At the DFT-LDA level, Ga substituting for Cd (next to 6 Se) in Sn2Cd2SSe3 [Pm] (25% Ga) shows an electronic density of states near the Fermi level (within about 0.4 eV) of 0.194 states/eV per atom.

At the DFT (PBE) level, N substituting for O (site 7 of 8) in SnSiO4 [P21] (1 in 16) shows a unit-cell parameter a of 7.547 Å, a cell parameter along the b axis of 7.379 Å, a lattice parameter c of 7.621 Å, a mean nearest-neighbor distance d_NN of the dopant site of 1.782 Å and a per-atom volume change ΔV/V_0 of -3.244 %.

According to r2SCAN meta-GGA, the B20 NiSi (001) surface [P2_13] (slab thickness = 6.8 Å) has an electronic density of states near the Fermi level (within about 0.2 eV) of 0.352 states/eV per atom.

According to MACE-MPA-0 (machine-learned potential), the Ti2AlAs (100) surface [Imm2] (slab thickness = 3.4 Å) has a surface energy of 1.26 J/m².